* HfNb3P6O24 (R3, rhombohedral): DFT (r2SCAN) density 3.45 g/cm³
* yttrium rhodium platinum germanide (Y2RhPt3Ge4) (P-4m2, tetragonal): DFT (r2SCAN) states at Fermi level with spin-orbit coupling 0.46 per eV per atom
* NdS (neodymium monosulfide) (Fm-3m, cubic): DFT (r2SCAN) interband ε2 (0.5 eV) 3.8, interband ε2 (0.75 eV) 1.5, interband ε2 (1 eV) 0.96, interband ε2 (1.25 eV) 0.89, interband ε2 (1.5 eV) 0.79, interband ε2 (2 eV) 0.74
* LaNiAgSn2 intermetallic (P4/nmm, tetragonal): DFT (r2SCAN) unscreened plasma energy of free electrons 4.48 eV, least unscreened plasma energy over polarisations 3.60 eV, lowest plasmon 12.88 eV, sunlight absorbed by an opaque piece 46 %, daylight through a 10 nm film 31 %, width of hyperbolic range 0.00 eV
* copper gold germanide (Cu2Au4Ge) (Cmmm, orthorhombic): DFT (r2SCAN) electrons per atom (filled shells, Cu 3d) 9.8, band centre from the Fermi level (filled shells, Cu 3d) -2.95 eV, electrons per atom (filled shells, Au 5d) 9.7, band centre from the Fermi level (filled shells, Au 5d) -4.52 eV, electrons per atom (filled shells, Ge 4s) 1.6, band centre from the Fermi level (filled shells, Ge 4s) -9.29 eV
* magnesium iron vanadium oxide (Mg14FeVO16) (P4/mmm, tetragonal): r²SCAN+U shear modulus 125 GPa, Young's modulus 302 GPa, Poisson ratio 0.20, density 3.87 g/cm³, hydrostatic bulk modulus 169 GPa, universal anisotropy index 0.05
* sodium silver yttrium fluoride (Na2AgYF6) (P21/c, monoclinic): DFT (r2SCAN) mean Bader charge (Na) 0.91 e, mean Bader charge (Ag) 0.78 e, mean Bader charge (Y) 2.37 e, mean Bader charge (F) -0.83 e
* SrAg4Si2 (Cmmm): DFT (r2SCAN) (remark: metallic, and in good metals electrons carry most of the heat) bulk over shear modulus 2.29, longitudinal sound speed 4.29 km/s, transverse sound speed 2.25 km/s, mean sound speed 2.52 km/s, Debye temperature 279 K, minimum lattice thermal conductivity 0.68 W/(m K)
* Sc2MgPt2 intermetallic (Immm, orthorhombic): DFT (r2SCAN) quadrupole coupling size (Mg) 17.9 MHz, highest NQR line (Mg) 5.13 MHz
* calcium ruthenium silicide (Ca2RuSi2) (C2/m, monoclinic): DFT (r2SCAN) nearest neighbours (Ru–Si) 2.36 Å, nearest neighbours (Ca–Si) 2.93 Å
* Sc2RhAl (P4/mmm): DFT (r2SCAN) volume 18 Å³ per atom
* ordered Cd0.8Zn0.2O (I4, tetragonal): r²SCAN + SOC valence spin splitting 0.00 meV, conduction spin splitting 0.00 meV
* Li8Sm7Ge10 (Cmmm): DFT (r2SCAN) reflectance (450 nm) 46 %, reflectance (550 nm) 47 %, reflectance (633 nm) 46 %, reflectance (650 nm) 46 %
* C16H17NSi (P21/m, monoclinic): r²SCAN + SOC valence spin splitting 0.00 meV, valence spin splitting coefficient α 0.00 eV Å, conduction spin splitting 0.00 meV, conduction spin splitting coefficient α 0.00 eV Å
* MgSn(CO3)2 (R-3): DFT (r2SCAN) field gradient Vzz (C) 2.94 ×10²¹ V/m², field gradient's asymmetry (C) 0.00, field gradient Vzz (O) 11.9 ×10²¹ V/m², field gradient's asymmetry (O) 0.95, quadrupole coupling size (O) 7.39 MHz, highest NQR line (O) 1.97 MHz
* yttrium iridium phosphide (YIrP) (P63/mmc, hexagonal): DFT (r2SCAN) states at Fermi level with spin-orbit coupling 0.59 per eV per atom, cohesive energy with spin-orbit coupling 5.93 eV/atom